{"formula": "Zr2Ge", "sg": "P4/nmm", "xc": "PET-OMat-S (machine-learned potential)", "average volume per atom [Å^3/atom]": 20.3}
{"formula": "Mg5S4Te", "sg": "R3m", "xc": "DFT (r2SCAN)", "average volume per atom [Å^3/atom]": 24.6}
{"formula": "monoclinic intermetallic Ni₂AgAu", "sg": "P2/m", "xc": "DFT (PBEsol)", "lowest zone-center optical phonon frequency (negative if imaginary) [cm-1]": 22.24}
{"formula": "tetragonal rubidium gold carbide RbAuC₂", "sg": "P4₂/mmc", "xc": "PET-OMat-S (machine-learned potential)", "enthalpy of formation [eV per atom]": 0.10}
{"formula": "cubic intermetallic Hf₂RuAu", "sg": "Fm3̄m", "xc": "DFT (PBEsol)", "average volume per atom [Å^3/atom]": 17.8}
{"formula": "orthorhombic niobium zirconium nitride NbZr₃N₄", "sg": "Pmmm", "xc": "hybrid DFT (HSE06)", "density of states within about 0.2 eV of the Fermi energy [states/eV per atom]": 0.314}
{"formula": "rhombohedral intermetallic Hf₂Ti₃Rh", "sg": "R3̄m", "xc": "DFT (LDA)", "remark": "doubtful: it includes the strain energy of another functional's geometry", "enthalpy of formation [eV per atom]": -0.34}
{"formula": "orthorhombic strontium gold silicide SrAuSi₃", "sg": "Fmm2", "xc": "HSE12+SOC", "calculated band gap [eV]": 0.00, "measured": "SrAuSi3 (BaNiSn3 type, I4mm): band gap = 0 eV (a metal, no gap)"}